{"compound": "monoclinic ZrO2", "space_group": "P21/c", "system": "In on Zr's site, charge +1, spin 1, about C1 symmetry, nucleus: Zr with 7 O at 2.08 to 2.21 Å, 3.75 Å from the atom with the most spin", "method": "HSE06", "remark": "a lower, rearranged state exists", "quadrupole coupling eQVzz/h of ⁹¹Zr [MHz]": -34.8, "field-gradient asymmetry η": 0.56, "net spin on the atom (in its Voronoi cell) [electrons]": -0.020, "net s spin on the atom (in its PAW sphere) [electrons]": -0.003, "net p spin on the atom (in its PAW sphere) [electrons]": -0.001, "net d spin on the atom (in its PAW sphere) [electrons]": -0.015}
{"compound": "ordered Hf0.5Zr0.5O2", "space_group": "Pc, no. 7", "system": "substitutional Mn impurity at the Hf site, polar orthorhombic phase, Hf and Zr in alternate (001) planes, charge -2, spin 5/2, about C1 symmetry, nucleus: Zr with 7 O at 2.06 to 2.26 Å, 3.43 Å from the atom with the most spin", "method": "PBEsol on HSE06 geometries", "remark": "not checked against measurements", "quadrupole coupling eQVzz/h of ⁹¹Zr [MHz]": -16.5}
{"compound": "zirconium silicate", "space_group": "I41/amd, no. 141", "system": "substitutional Al impurity at the Si site complexed with a substitutional Al impurity at the Si site, charge -1, spin 1/2, about Cs symmetry, nucleus: Zr with 8 O at 2.08 to 2.32 Å, 2.22 Å from the atom with the most spin", "method": "DD-PBE0 on HSE06 geometries", "remark": "this charge is never the stable one", "quadrupole coupling eQVzz/h of ⁹¹Zr [MHz]": 12.6, "net spin on the atom (in its Voronoi cell) [electrons]": -0.011}